Sn2IrEu (Cmcm) | DFT-r2SCAN | volume per atom 23.2 Å^3/atom
Sn3RuCo2Hf3 (P-62m) | DFT-r2SCAN | ρ 11.50 g cm⁻³ | energy above the lowest-energy combination of other phases 46 meV/atom | E_coh per atom 5.37 eV per atom | density of states at the Fermi energy 0.38 per eV per atom
FeMnGd2C4 (P-4m2) | DFT-r2SCAN | formation energy per atom -0.18 eV per atom
ZnCdCs2Cl6 (Fm-3m) | DFT-HSE06 | calculated E_gap 3.13 eV